r²SCAN run on Al3 O6 Y1 [No. 12] (remark: the crystal is unstable) finished: energy release (−ΔE) for reaction with water ice = 1.66 eV per molecule
r²SCAN run on rhombohedral LaGaO3 [R-3c] finished: energy release (−ΔE) for reaction with water ice = 0.21 eV per molecule
r²SCAN run on cotunnite-type ZrO₂ [No. 62] finished: energy release (−ΔE) for reaction with water ice = 0.00 eV per molecule
r²SCAN run on Be1 O3 Ti1 [No. 167] (remark: the crystal is unstable) finished: energy release (−ΔE) for reaction with water ice = 0.75 eV per molecule
r²SCAN run on Nb1 O5 P1 [No. 129] finished: energy release (−ΔE) for reaction with water ice = 0.00 eV per molecule
a search for the first reaction (r2SCAN), in part estimated by learned potentials run on Ca1 O3 Ti1 [No. 148] (remark: the crystal is unstable) finished: energy release (−ΔE) for reaction with water ice = 0.04 eV per molecule